Simulation summary

[CCSD(T)//ωB97X-D3(BJ)] gas-phase dissociative ionization e⁻ + SiH(OMe)3 → SiH(OMe)2⁺ + OCH3 + 2 e⁻ (remark: not checked against measurements): thermochemical onset at 0 K = 11.62 eV